Calculated properties

[r2SCAN on r2SCAN+rVV10 geometries] clean (110) surface of tungsten, surface W atom (bonded to H and 10 W, and to C of the adsorbate; level with the adsorbate-free surface's top heavy atom; one of 3 alike) beside reacted AlMe3 (split into CH3Al (on W) and 2 × CH3 (on W)), areal coverage of 0.88 per square nanometer (remark: other products may be lower): ground-state Bader charge of W = 0.12 e, Bader charge of W with the core hole (hole charge included) = -0.46 e